First-principles data

1. Lu2InSi2 (P4/mbm), (100) surface: DFT (r2SCAN) vacuum work function 4.00 eV